{"compound": "Co_Si substitutional defect at the (131) twin boundary in C54-type TiSi2", "system": "energetically preferred site, 0.73 nm² of boundary per solute atom, cell setting with a shortest and c longest", "method": "DFT-r2SCAN", "distance from the Co solute to the nearest Si atom [angstrom]": 2.32, "distance from the Co solute to the nearest Ti atom [angstrom]": 2.45, "Bader charge on the Co solute atom [e]": -0.70, "Hirshfeld spin moment of the Co solute [Bohr magnetons]": 0.00, "cobalt solute atomic volume from Voronoi analysis [Å3]": 12.7}